orthorhombic ZnGeAsP (space group No. 24) by r²SCAN → lattice thermal conductivity along the a axis at 300 K from the Boltzmann transport equation with r2SCAN 22.22 W/mK, κ_lat,b (300 K, BTE, r2SCAN) 23.24 W/mK, phonon thermal conductivity along the c axis at 300 K from r2SCAN Boltzmann transport calculations 22.04 W/mK, phonon MFP at 50% of cumulative κL at 300 K from the Boltzmann transport equation with r2SCAN 288.7 nm, direction-averaged phonon thermal conductivity of the isotopically pure crystal at 300 K from the Boltzmann transport equation with r2SCAN 23.43 W/mK, 4ph scattering rate Γ_4ph normalised by the total rate for heat-carrying modes at 300 K (BTE with r2SCAN force constants) 8.0 %